Computed values

Crystal  Space group  experiment  Method  G-modulus [GPa]  E [GPa]  Poisson's ratio  Mass density [g/cm³]  Incompressibility K [GPa]  AU
Tl3CrS3  P21/m, no. 11  -  r²SCAN+rVV10  18.3  46.7  0.27  7.55  33.6  1.5
thortveitite-type Mg2As2O7  C2/m  density = 3.982 g/cm³ (thortveitite type, directly measured density)  r²SCAN  56.4  146  0.29  3.97  114  0.39
Zr6CO  P-31c, no. 163  -  r²SCAN  57.5  151  0.31  6.42  132  0.53
La2NiCuGe4  Amm2  -  r²SCAN  54.2  137  0.26  7.28  94.3  0.20
Zr3RhPd2Al3  P-62m  -  r²SCAN  46.4  126  0.36  7.04  150  2.4
Ba3ZnGe2O8  P-3m1, no. 164  -  r²SCAN  40.0  106  0.32  5.94  96.2  1.6
Cr3RuN  Pm-3m, no. 221  -  r²SCAN  110  270  0.22  7.63  164  0.08
C5H10CuO6  P21  -  r²SCAN+rVV10  12.0  31.3  0.30  2.12  24.4  1.1
Ca3Ag3Zn8  Immm, no. 71  -  r²SCAN  27.7  72.7  0.31  6.08  64.9  0.32
SrAg2ZnIn  Imm2  -  r²SCAN  14.8  40.8  0.38  6.86  55.3  0.80
Ag6ZnF8  R-3  -  r²SCAN  15.7  44.2  0.41  6.99  77.3  0.69
WMnPt6  P4/mmm, no. 123  -  r²SCAN  103  272  0.32  19.3  252  0.48
Ag6MgF8  R-3, no. 148  -  r²SCAN  17.4  48.5  0.40  6.73  78.1  0.80
clinopyroxene MnGeO3  -  MnGeO3 (orthopyroxene, Pbca): density = 4.777 g/cm³ (calculated from lattice constants, X-ray diffraction)  r²SCAN+U  50.7  133  0.31  4.89  110  0.44
In2CrZr2Se6  C2/m  -  r²SCAN+rVV10  17.6  45.4  0.29  5.47  35.2  2.1
AgPdF6  P-1, no. 2  -  r²SCAN  15.2  40.1  0.32  5.14  34.5  3.7
C14H14CuN8O12  P-1  -  r²SCAN+rVV10  9.4  25.0  0.33  1.98  20.4  6.1
Sc3InCN  P-3m1, no. 164  -  r²SCAN  62.1  155  0.25  4.77  103  0.27
Ir3Si5  P21/c  density = 10.17 g/cm³ (monoclinic)  r²SCAN  119  298  0.25  10.1  202  0.14
Rb2KMn2F7  I4/mmm, no. 139  -  r²SCAN+U  22.9  59.8  0.31  3.81  51.6  0.57
Y2Ru5SnSi2  P4/mbm, no. 127  -  r²SCAN  92.4  236  0.28  8.69  179  0.09
Zn4(C2O4)(PO4)2·2H2O  P21/c, no. 14  -  r²SCAN+rVV10  29.3  76.3  0.30  3.72  63.0  0.95
La2(HPO3)3·2H2O  P-1, no. 2  -  r²SCAN  19.9  51.9  0.30  3.45  41.6  1.0
TmZn12  I4/mmm, no. 139  -  r²SCAN  62.0  153  0.24  8.16  96.6  0.17
Ca2FeTa2O8  C2/c, no. 15  -  r²SCAN+U  43.2  114  0.32  6.42  101  1.3
Sr2WO5  Pnma, no. 62  -  r²SCAN  57.8  146  0.26  6.66  102  0.16
Ti4GaC2S  P-6m2, no. 187  -  r²SCAN  131  310  0.19  5.04  165  0.01
ScRuAs  P-62m, no. 189  -  r²SCAN  89.4  228  0.27  7.57  168  0.01
B2 ScRu  Pm-3m, no. 221  Young's modulus = 155 GPa (B2), density = 7.4 g/cm³ (B2)  r²SCAN  57.2  153  0.33  7.45  152  0.59
Ca2BN  C2/m, no. 12  -  r²SCAN+rVV10  26.7  66.9  0.25  2.23  40.4  1.9
AlV4Se8  F-43m, no. 216  -  r²SCAN  41.0  102  0.25  5.39  67.8  0.13
Ba2NiRuO6  R-3m, no. 166  -  r²SCAN+U  45.7  122  0.33  6.56  120  0.44